Within RPBE, substitutional As on Si sites at the (114)[11̄0] symmetric tilt grain boundary of C11b-WSi₂ (solute coverage of one atom per 0.82 nm²) (remark: not checked against measurements) is found to have an E_seg,min (from a substitutional site in bulk WSi₂, negative if bound) of -0.61 eV.